[r2SCAN] Sr2CaMg (space group Imm2): plasma frequency ωp = 2.84 eV, RMS Fermi velocity = 3.36 ×10⁵ m/s, resistivity–mean free path product (ρλ) = 23.4 ×10⁻¹⁶ Ω m², lowest plasma frequency ωp = 2.38 eV, Drude plasma energy (maximum over directions) = 3.21 eV, ρλ along the most favorable axis = 18.4 ×10⁻¹⁶ Ω m²
[r²SCAN+rVV10] Pm-3m MgAg(100) on P3121 GeO2(10-11): interface dipole barrier = -0.85 eV
[r²SCAN+U] SrMo3(BO3)4 (space group P1, #1): Sr rms displacement from equilibrium along a, ⟨u_a²⟩^(1/2), at 298 K = 0.087 angstrom, root-mean-square displacement of strontium atoms along b at 298 K = 0.086 angstrom, square root of the c-axis mean-square displacement (MSD) of Sr at 298 K = 0.089 angstrom, Mo rms displacement from equilibrium along a, ⟨u_a²⟩^(1/2), at 298 K = 0.060 angstrom, root-mean-square displacement of molybdenum atoms along b at 298 K = 0.060 angstrom, square root of the c-axis mean-square displacement (MSD) of Mo at 298 K = 0.060 angstrom
[r²SCAN+rVV10 shifted to the HSE06 gap] SrGeS2 (space group C2/m, #12): optical constant n at 589 nm = 1.88
[HSE06+D3] spinel LiTi2O4: theoretical lowest direct bandgap = 0.64 eV
[r²SCAN+U] EuRhSiN (space group P4/nmm, #129): paramagnetic Curie–Weiss temperature = 52 K
[r²SCAN+rVV10] CaAg2F6 (calcium silver fluoride) (space group P-1, #2): splitting between the top valence band and the next same-spin band = 0.03 eV
[r²SCAN with spin–orbit coupling] Y-Zr-Co compound YZrCo2 (space group Amm2, #38): Y orbital magnetic moment (spin quantization axis along [0 1 −0.19]) = 0.000 μB, Zr orbital magnetic moment (spin quantization axis along [0 1 −0.19]) = 0.000 μB, Y orbital magnetic moment (spin quantization axis along [0 1 0.60]) = -0.005 μB, Zr orbital magnetic moment (spin quantization axis along [0 1 0.60]) = -0.003 μB
[r²SCAN with HSE06 band edges] ordered Ge0.75Si0.25O2 (space group P3221, #154), antimony-for-germanium substitution (SbGe), 3a site at (0.27, 0, 2/3), in the chemical potential limit that most favors the defect: formation energy at the VBM for charge state +1 = -1.88 eV, formation energy at the VBM for charge state 0 = 1.93 eV, formation energy at the VBM for charge state -1 = 5.84 eV
[r2SCAN] Ce2VCdAs2O2 (space group P-4m2, #115): plasma frequency ωp = 1.18 eV, RMS Fermi velocity = 1.49 ×10⁵ m/s, resistivity–mean free path product (ρλ) = 59.2 ×10⁻¹⁶ Ω m², lowest plasma frequency ωp = 0.51 eV, Drude plasma energy (maximum over directions) = 1.40 eV, ρλ along the most favorable axis = 44.6 ×10⁻¹⁶ Ω m²
[r²SCAN with HSE06 band edges] Li5TlO4 (lithium thallium oxide) (space group P42/nmc, #137), antisite thallium on the lithium sublattice (TlLi), Wyckoff position 8f (0.12, 0.88, 0.25), at the chemical potential limit most favorable to the defect (remark: further charges may be stable): formation energy (EF = Eg/2) = 0.47 eV
[r2SCAN] Ta-W-Fe compound Ta6WFe (space group I4/mmm, #139): paramagnetic Curie–Weiss temperature = 178 K
[r²SCAN+U+rVV10] RbMnH2Cl8 (space group P-1, #2): m*_DOS (electrons) = 4.7 m0, CB effective density of states at room temperature = 2.5e+20 cm^-3, energy separation to the next conduction band of the same spin = 0.62 eV, valence-band hole effective mass = 1.3 m0, valence-band density-of-states effective mass = 3.1 m0, valence-band effective DOS at room temperature = 1.4e+20 cm^-3
[r2SCAN] CaAu2(SO4)4 (space group C2/m, #12): √⟨u²⟩ per Cartesian component for Ca at 0 K = 0.053 angstrom, √⟨u²⟩ per Cartesian component for Au at 0 K = 0.032 angstrom, √⟨u²⟩ per Cartesian component for S at 0 K = 0.044 angstrom, √⟨u²⟩ per Cartesian component for O at 0 K = 0.062 angstrom
[HSE06 with spin–orbit coupling] MgZn4S5 (space group P3m1), electrons: Seebeck coefficient α for a doping density of 1e+18/cm³ at 900 K = -435 μV K⁻¹, Seebeck coefficient α for a doping density of 1e+19/cm³ at 900 K = -243 μV K⁻¹, Seebeck coefficient α for a doping density of 1e+20/cm³ at 900 K = -94 μV K⁻¹
[r2SCAN] MoN on Si(111): interfacial energy σ = -0.82 J/m2
[r2SCAN] Cu-Au-Zn compound CuAu2Zn (space group I4/mmm, #139): Vzz(Au) = -2.22 ×10²¹ V/m², asymmetry parameter of the electric field gradient at Au = 0.00
[HSE06] BiGeTeO6 (space group P-31c, #163): theoretical lowest direct bandgap = 1.14 eV, theoretical band gap including spin-orbit coupling = 0.87 eV
[r²SCAN with spin–orbit coupling] La-Ni-Au compound La2Ni15Au2 (space group R-3m, #166): La orbital moment for magnetization along the c axis = -0.012 μB, Au orbital moment for magnetization along the c axis = 0.018 μB, orbital moment of La for a-axis magnetisation = -0.007 μB, orbital moment of Au for a-axis magnetisation = 0.009 μB
[r²SCAN with spin–orbit coupling] Sc-Fe-Al compound Sc3Fe7Al2 (space group R-3m, #166): anisotropy constant K = -0.25 MJ/m³, magnetocrystalline anisotropy (MCA) = -0.040 meV per magnetic atom
[r2SCAN] W-Mn compound W5Mn (space group Cmmm, #65): spin-wave stiffness coefficient = 904 meV Å², exchange stiffness A = 8.2 pJ/m
[r2SCAN] Ba2NiAu6Ge (barium nickel gold germanide) (space group R-3m, #166), Au-197 Mossbauer data: Au Mössbauer ΔEQ = -3.12 mm/s, Vzz(Au) = -29.3 ×10²¹ V/m², asymmetry parameter of the electric field gradient at Au = 0.12
[r²SCAN+rVV10 with HSE06 band edges] R-3m Bi2Te3(0001) on Fm-3m ThO2(111): valence-band edge of Bi2Te3 above that of ThO2 = 1.59 eV, conduction-band edge of Bi2Te3 above that of ThO2 = -4.35 eV
[r2SCAN] Cs2NaAu3(CN)6 (space group P63/mmc, #194): electron effective mass including polaronic renormalisation = 0.81 m0
[r2SCAN] CsKBiF6 (cesium potassium bismuth fluoride) (space group P-31c, #163): V/N = 24.3 Å³ per atom
[r2SCAN] Y5Co2 (space group C2/c): paramagnetic Curie–Weiss temperature = -154 K
[r2SCAN] 19H-SiC, neutral vacancy on the silicon sublattice (VSi), Wyckoff 1c, x = 2/3, y = 1/3, z = 0.95, Si-rich growth: defect formation enthalpy ΔHf = 7.55 eV
[HSE06 with spin–orbit coupling] RbLiMoO4 (rubidium lithium molybdenum oxide) (space group Cc, #9), conduction electrons (remark: The electrons are so heavy that they may hop rather than move in bands, which the calculation assumes): (PF/τ)_max (300 K) = 9.7 ×10¹⁰ W/(m K² s), (PF/τ)_max (600 K) = 9.2 ×10¹⁰ W/(m K² s), (PF/τ)_max (900 K) = 8.0 ×10¹⁰ W/(m K² s)
[r2SCAN] Ta-V-Mo-Fe compound TaVMoFe (space group F-43m, #216): spin-wave stiffness coefficient = 4450 meV Å², exchange stiffness A = 22 pJ/m
[r2SCAN] Ba2Pd4AuSb3 (barium palladium gold antimonide) (space group P-4m2, #115), Au-197 Mossbauer data: Au Mössbauer ΔEQ = 1.67 mm/s, Vzz(Au) = 15.8 ×10²¹ V/m², asymmetry parameter of the electric field gradient at Au = 0.00
[r2SCAN] Ba-Mg-Sn compound BaMg5Sn2 (space group Immm, #71): mean Bader charge on magnesium atoms = 0.99 e
[r2SCAN] Ag4CdGe2S7 (space group Cc, #9): Ag rms displacement from equilibrium along a, ⟨u_a²⟩^(1/2), at 298 K = 0.193 angstrom, root-mean-square displacement of silver atoms along b at 298 K = 0.216 angstrom, square root of the c-axis mean-square displacement (MSD) of Ag at 298 K = 0.191 angstrom, Cd rms displacement from equilibrium along a, ⟨u_a²⟩^(1/2), at 298 K = 0.146 angstrom, root-mean-square displacement of cadmium atoms along b at 298 K = 0.151 angstrom, square root of the c-axis mean-square displacement (MSD) of Cd at 298 K = 0.148 angstrom